{"formula": "Ca4Au5Ge3", "sg": "P-6m2", "xc": "r2SCAN", "density [g/cm³]": 8.68, "energy above competing phases [meV/atom]": 32, "cohesive energy [eV/atom]": 3.84, "states at Fermi level [per eV per atom]": 0.28}
{"formula": "NiBi2O6", "sg": "#136", "xc": "Boltzmann equation in r²SCAN+U", "remark": "without scattering by spins", "ratio of the best direction's lattice thermal conductivity to the worst's at 300 K by the Boltzmann equation in r2SCAN+U": 1.05, "lattice thermal conductivity in its worst direction at 300 K by the Boltzmann equation in r2SCAN+U [W/(m K)]": 10.69, "mean lattice thermal conductivity in r2SCAN+U at 300 K [W/(m K)]": 10.9}